DFT results

With r2SCAN+rVV10, we obtain for the etch step F2(g) → F (on a further Si) + F (on its neighbour Si), with the surface's Si-Si parted (the first reaction of F2 near the Si-Si dimer bond of (*Si)2(*SiH)SiH; doped with As; As in place of a subsurface Si, two bonds from the site) on Si(100)-(2×1), with one H on each dimer atom (1.18 nm² cell) (remark: this method missed its lab check on barriers; another bond may react more easily; no saddle was found) a barrier height measured from the initial state of the reaction path of 0.00 eV.